Computed values

According to PBEsol, Hf1 N3 Zr2 (C2/m, No. 12) has a shortest Hf–X distance (X in the first shell) of 2.238 Å and a longest center-to-vertex distance in the Hf coordination polyhedron of 2.242 Å.

According to PBE+D3(BJ), HfSSe (C2/m) has a shortest Hf–X distance (X in the first shell) of 2.543 Å and a longest center-to-vertex distance in the Hf coordination polyhedron of 2.666 Å.

At the PBE+D3(BJ) level, HfPtSe4 (P2/m) shows a shortest Hf–X distance (X in the first shell) of 2.650 Å and a longest center-to-vertex distance in the Hf coordination polyhedron of 2.669 Å.

At the PBEsol level, Hf3 Sc1 Si8 Ti4 (Pm, No. 6) shows a shortest Hf–X distance (X in the first shell) of 2.654 Å and a longest center-to-vertex distance in the Hf coordination polyhedron of 2.891 Å.